* ordered CdTe0.75Se0.25 (R3m): DFT (PBE) (remark: doubtful: it includes the strain energy of another functional's geometry) formation energy -0.29 eV/atom
* Ge2 In1 Sb1 Te5 (P3m1): vdW-DF2 (remark: doubtful: it includes the strain energy of another functional's geometry) formation energy -0.03 eV/atom
* Ge1 N8 Si2 Sn3 (Pm), (100) in-plane biaxial strain of +1.5%, no out-of-plane cell relaxation: DFT (r2SCAN) mean distance to the nearest neighbour 1.852 Å, shortest distance from Ge to its first shell of neighbours 1.840 Å, longest distance from Ge to its first shell of neighbours 1.895 Å
* C1 In1 (Fm-3m), lattice fixed to that of InN: PET-OMAD-S (machine-learned potential) shear modulus (Hill average) 102.7 GPa, Young's modulus (Hill average) 262.1 GPa, elastic constant C11 355.8 GPa, elastic constant C12 115.8 GPa, elastic constant C44 92.47 GPa, Poisson's ratio (Hill average) 0.277
* Mg1 S1 (P63mc), -2.25% isotropic strain within the (11-20) plane: AM05 mean electronic relative permittivity 4.065, long-wavelength refractive index (mean over directions) 2.016; vs experimental value: unstrained Mg1 S1 (B1, Fm-3m): refractive index 2.271 (at 589 nm); unstrained Mg1 S1 (rock-salt, Fm-3m): electronic permittivity 5.11
* ordered ZnSe0.5Te0.5 (Pm): DFT (PBE) (remark: doubtful: it includes the strain energy of another functional's geometry) formation energy -0.49 eV/atom
* Co2 Fe2 N1 (P4/mmm): DFT (PBE) formation energy -0.02 eV/atom
* I3 P3 Sb4 (Pm), at 3 GPa: DFT (PBEsol) density of states within about 0.4 eV of the Fermi level 0.257 states/eV per atom